Crystal & Symmetry & Case & Method & Remark & Result \\
\hline
triclinic P4 Pr3 Rb3 S16 & #2 & Vac$_{\mathrm{S}}$, 2i site at (0.27, 0.08, 0.7), under the growth conditions most favorable for the defect & r²SCAN+rVV10 with HSE06 band edges & further charges may be stable & formation energy for E$_F$ in the middle of the band gap 0.90 eV \\
Ge0.375Sn0.625Se & Pnma & random alloy & r²SCAN+rVV10 & - & mean nearest-neighbor Ge–Se bond distance 2.57 Å; mean nearest-neighbor Sn–Se bond distance 2.76 Å \\
rhombohedral Ga2 Mg1 S2 Se2 & #166 & Al$_{\mathrm{Mg}}$, optimal growth conditions for forming the defect & r²SCAN+rVV10 with HSE06 band edges & - & formation energy at the VBM for charge state +1 -1.78 eV; formation energy at the VBM for charge state 0 0.57 eV; formation energy at the VBM for charge state -1 3.57 eV \\
orthorhombic I1 Lu1 S1 & #59 & - & r²SCAN+rVV10 & - & out-of-plane distance between a layer's outermost nuclei 6.51 Å; centre-to-centre layer separation in the crystal 9.08 Å; minimum interatomic separation between neighbouring layers 4.21 Å \\